Calculated properties

Q: What does HSE06 give for the (11-20) face of ordered Sc₀.₅Al₀.₅N (P3m1, trigonal) (8.3 Å thick)?
A: The calculated smallest direct gap is 3.220 eV.